formula	symmetry	system	functional	computed band gap Eg [eV]	measured
rhombohedral ordered Cd0.4Hg0.6Te	R3m, rhombohedral	ε_biax = -2% in the (0001) plane	optB88-vdW	0.00	-
orthorhombic HfTaSi	Fmmm, orthorhombic	-	PBEsol	0.00	-
monoclinic In2AlGaN3Sb	Cm, monoclinic	lattice fixed to that of In2AlGaN3As	HSE06	0.00	-
rhombohedral Ga2AlIn2As5	R3m, rhombohedral	lattice fixed to that of Ga2AlIn2Sb5	HSE06	0.00	-
trigonal Sc2S	P-3m1, trigonal	-	TM	0.00	-
orthorhombic zirconium silicate (ZrSiO4)	Pnc2, orthorhombic	lattice fixed to that of TiSiO4	HSE06	5.93	unstrained ZrSiO4 (phase not stated): band gap 6.5 eV
tetragonal Al2B3N5	I-4m2, tetragonal	-	HSE06	3.77	-
CoNiCuAl2	P3m1	+4.5% shear strain between [0001] and [1-100]	HSE06	0.00	-